First-principles data

Na on Ti's site in amorphous Ti35Al15N50, mean over sites / RPBE on r²SCAN geometries (remark: not checked against measurements; a learned potential made the glass; only 1 site gave a value; sites were chosen for an easy hop of the host's atom) / migration barrier into a neighboring Ti vacancy: 0.15 eV
Ga_Ti in a-TiB2, averaged over the different sites / r²SCAN (remark: not checked against measurements; a learned potential made the glass; some hops end in hardly any well; sites were chosen for an easy hop of the host's atom) / migration barrier into a neighboring Ti vacancy: 0.78 eV